Computed values

1. interstitial Ag atom in normal-density a-SiO$_{2}$ generated by bond switching, in charge state +2, E$_{F}$ = (E$_{VBM}$ + E$_{CBM}$)/2, averaged over the most favourable site per cell: DD-PBE0 on r²SCAN geometries (remark: not checked against measurements; the glass is a bond-switching model) solution energy referenced to the isolated Ag atom 3.37 eV
2. third first-order saddle point for NH$_{2}$O⁻-induced rupture of the Si-Si bond in a SiHF$_{2}$-SiH$_{3}$ cluster representing silicon, in aqueous solution, 3 further explicit waters, etchant at 1 mol/L, associative path; at this point: H transfer: B3LYP-D4/C-PCM Si–Si distance to the leaving group 2.418 Å, abs(ν$_{imag}$) 880 cm-1
3. bare (110)-oriented tungsten surface, Si atom (in C5H13O2Si; bonded to 2 O and C, and to W of the surface) of reacted Si(nPr)(OMe)3 (split into C5H13O2Si (on W) and CH3O (on W)), surface coverage 0.67 nm⁻²: RPBE ΔSCF on r²SCAN+rVV10 geometries (remark: its lab check passed, but had no case like this; other products may be lower) Si 2p3/2 core-level binding energy (CLBE, Fermi-level reference, aligned to one measured peak) 100.82 eV
4. α-cristobalite SiO$_{2}$(101) surface with 4.9 single silanol groups/nm², reaction Zr-O-H* + ZrCl4 → Zr-O-ZrCl3* + HCl (next cycle's ligand exchange; following O-H* + ZrCl4 → O-ZrCl3* + HCl and then O-ZrCl3* + H2O → O-ZrCl2(OH)* + HCl and then O-ZrCl2(OH)* + H2O → O-ZrCl(OH)2* + HCl and then O-ZrCl(OH)2* + H2O → O-Zr(OH)3* + HCl; the grafted Zr is bonded to one O and one OH of the surface), cell area 1.63 nm²: transition-state theory on RPBE//r²SCAN+rVV10 (remark: r2SCAN+rVV10 missed its lab check on barriers; a lower path may exist) log10 of the rate constant (s⁻¹) for reaction from the adsorbed state at 100 °C 3.5, log10 of the rate constant (s⁻¹) for reaction from the adsorbed state at 200 °C 5.4, log10 of the rate constant (s⁻¹) for reaction from the adsorbed state at 300 °C 6.7, log10 of the rate constant (s⁻¹) for reaction from the adsorbed state at 400 °C 7.6
5. outward diffusion of C at the Sc-terminated ScSi(010) surface, axes c < a < b, 1.7 C atoms/nm², from its most stable site 2.15 to 4.3 Å deep to that up to 2.15 Å deep: rev-vdW-DF2 (remark: not checked against measurements; run without spin, though it may be magnetic) overall energy barrier without zero-point correction 1.60 eV, ΔE$_{ZPE}$ (transition state minus initial state) -0.01 eV, frequency factor at 300 °C 6.7e+12 s⁻¹
6. hydroxylated α-Al$_{2}$O$_{3}$(0001) (15.3 bridging OH/nm²), band of the O-H stretch of hydrogen-bonded OH bonded to two Al (one mode per cell) at the reacting site before the step Ru(chd)(CO)3 → Ru(chd)(CO)2* + CO (chd = 1,3-cyclohexadiene), 1.4 nm² surface cell: r²SCAN+rVV10 (remark: not checked against measurements) I$_{IR}$ per cell (E ⊥ surface) 0.3 km/mol
7. the reaction CHCHCHCHCCH* + O* → CHCHCCHCCH* + OH* on Ir(100): r²SCAN+rVV10//rev-vdW-DF2 (remark: not checked against measurements) reaction energy for separately adsorbed reactants and products -0.21 eV
8. clean Si(100)-p(2×2) buckled-dimer surface after addition of 6.8 HBr per nm², recoil ejection of Br from the surface, single recoil event of 4.076 eV, outermost Br knocked outward at 0° to the surface normal, 1 Br-Si bond to the substrate, 1.18 nm² supercell at 0 K: r²SCAN molecular dynamics (remark: may be off, as the trajectory didn't conserve energy well) ΔE$_{pot}$ at 583.79 fs 3.07 eV, ΔE$_{pot}$ at 823.59 fs 3.24 eV
9. CaF2 in Fm-3m, N migration by the interstitial mechanism, path: the lowest for long-range travel, charge -1: r2SCAN (remark: a rival form or path lies close; the supercell may bias an open shell's anisotropy; not checked against measurements) migration barrier at a hydrostatic volumetric strain of -1.5% 0.625 eV, migration barrier at a hydrostatic volumetric strain of +1.5% 0.540 eV, lowest migration barrier over all orientations under -2% biaxial strain in the (001) plane 0.714 eV, lowest migration barrier over all orientations under +2% biaxial strain in the (001) plane 0.551 eV, lowest migration barrier over all orientations with uniaxial stress along [110] giving -1% strain 0.620 eV, lowest migration barrier over all orientations with uniaxial stress along [110] giving +1% strain 0.578 eV
10. amorphous gallium zinc oxide with an atomic Ga:Zn ratio of 2:1, O atom (bonded to 2 Ga and 1 Zn; 2.77 Å from the defect) at an O vacancy (charge 0; the missing O was bonded to 2 Ga and 2 Zn; nearest metals Ga at 1.6 Å, Ga at 1.8 Å, Zn at 2.5 Å, Zn at 2.6 Å and Zn at 2.8 Å): r2SCAN (remark: such values missed their lab check; a learned potential made the glass) NQCC C_Q for ¹⁷O -3.86 MHz, asymmetry parameter of the nuclear quadrupole interaction 0.52
11. bixbyite-phase In$_{2}$O$_{3}$(111) after hydroxylation, with 3.4 OH/nm² in bridging positions, surface In atom (bonded to 5 O; 1.5 Å below the adsorbate-free surface's top heavy atom) beside the adsorbed product of the step O-InMe2* + H2O2 → O-InMe(OMe)* + H2O (earlier: InMe3 binds at O-H and loses Me as CH4), surface coverage 0.56 nm⁻²: r²SCAN ΔSCF on r²SCAN+rVV10 geometries (remark: its lab check passed, but had no case like this; the product may have lower forms) XPS chemical shift of In 3d5/2 from the substrate component 0.51 eV, In 3d5/2 XPS shift due to initial-state effects, measured from the substrate's own peak 0.47 eV, final-state contribution to the In 3d5/2 core-level shift relative to the substrate peak 0.04 eV
12. a free-standing (001) film of 6 cation layers cut from antipolar orthorhombic (Pbca) ZrO2, indexed on a 10.1 × 5.3 × 5.1 Å cell, bare, doped with 2 Al for Zr and 1 O vacancy per 53 Å² cell, dopants in the outermost cation layer: one-shot HSE06 on r²SCAN+rVV10 orbitals and geometries (remark: not checked against measurements) ΔE$_{sol}$ vs. corundum and monoclinic ZrO$_{2}$ 0.240 eV per Al
13. cubic C in Fd$\bar{3}$m, cubic, oxygen–germanium complex (O$_\text{C}$–Ge$_\text{C}$), charge +1, spin 1/2, about Cs symmetry, nucleus: C with 3 C at 1.48 to 1.50 Å, with the most spin: PBEsol on HSE06 geometries ¹³C Fermi contact term a 92.9 MHz, ¹³C anisotropic hyperfine parameter b (A∥ = a + 2b) 68.5 MHz, Voronoi spin population of the atom 0.582 electrons
14. atomic Cl adsorbed on Co/Si-terminated CoSi(100) precovered with 3.2 Me-amd per nm², 1.56 nm² cell, Me-amd: N,N'-dimethylacetamidinate: RPBE//rev-vdW-DF2 (remark: the same calculation in rev-vdW-DF2 missed its lab check on clean surfaces; the layer rearranges into a lower form than its reference; the clean surface's cell may differ in width) adsorption energy difference from the bare surface (positive if weaker) 0.17 eV
15. monoclinic HfO$_{2}$ in P2$_{1}$/c, monoclinic, magnesium interstitial, charge state +2, free-carrier scattering neglected, defect concentration 1 × 10²⁰ cm⁻³, directionally averaged: r²SCAN + T-matrix and Boltzmann transport (remark: this method missed its lab check on dopants that give free carriers; the defect's scattering is probably a little low; the host's anharmonic force constants fit less well than usual) phonon thermal conductivity k$_{ph}$ at 300 K for a Casimir length of 20 nm 4.59 W/(m K), phonon thermal conductivity k$_{ph}$ at 300 K for a Casimir length of 100 nm 6.85 W/(m K), phonon thermal conductivity k$_{ph}$ at 300 K for a Casimir length of 1000 nm 9.46 W/(m K)
16. cubic TaC in Fm$\bar{3}$m, cubic, osmium at the carbon position, chemical-potential range limited by precipitation of the pure elements or by vacancies forming spontaneously, without other compounds as competing phases: r2SCAN (remark: not checked against measurements) Os impurity formation energy in the Ta-rich limit, referenced to bulk Os 6.20 eV, Os impurity formation energy in the C-rich limit, referenced to bulk Os 6.83 eV